Simulation summary

When CdRe2O8 (P-3m1) is calculated with rev-vdW-DF2, the ΔEf is -1.65 eV atom⁻¹.
When BaSrLaBiO6 (P-1) is calculated with r²SCAN+rVV10, the calculated density is 6.80 g/cm3, the decomposition energy ΔEd (compound minus competing phases) is 11 meV/atom and the cohesive energy Ec is 5.46 eV atom⁻¹.
When orthorhombic GdGa (Cmcm, #63) is calculated with r²SCAN, the net magnetization is 3.83 μB/atom.
We ran r²SCAN on orthorhombic Sc₃TcGa₂ (Cmmm, #65) and found that its calculated energy band gap is 0.00 eV.
We ran r²SCAN on the (101) surface of Ag16ScGa7B8Se32 (I-4) and found that its γ_surf is 0.28 J m⁻².
We ran r²SCAN on monoclinic LaBi₃Te₆ (P2₁/m, #11) and found that its net magnetization is 0.00 μB/atom.
When the (010) monoclinic Sr₃In₂(PO₄)₄ surface (P2₁/c, #14) is calculated with r²SCAN, the γ_surf is 0.73 J m⁻².
We ran r²SCAN on monoclinic Ga₁₅RuSi₁₆O₄₈ (Cm, #8) and found that its volume is 11.4 Å^3/atom.
When triclinic Ag₈MnSb₇S₈ (P1, #1) is calculated with r²SCAN+rVV10 (remark: the magnetic order is undecided), the largest atomic magnetic moment is 4.08 μB, the magnetic polarization J is 0.08 T and the ferromagnetic stabilization energy relative to the lowest competing magnetic order is 1 meV per magnetic atom.
We ran HSE on orthorhombic Sr₂CuF₆ (Cmce, #64) and found that its calculated energy band gap is 4.52 eV.
When Fᵢ in rhombohedral Zr₅Ga₂C₃ (R3̄m, #166) is calculated with r²SCAN, the binding energy of an extra fluorine atom to the host lattice is 4.06 eV, the ΔV on adding one F atom is 3.7 Å^3 and the change in the cell's net magnetic moment due to a single fluorine interstitial is 0.00 μB.
We ran r²SCAN on monoclinic BaSr₃Ag₄ (Pm, #6) and found that its bulk modulus K is 29 GPa.